First-principles data

With r²SCAN+rVV10, we obtain for the (112) surface plane of tetragonal CaIn (space group I4/mmm, #139) a surface energy γ of 0.86 J/m2.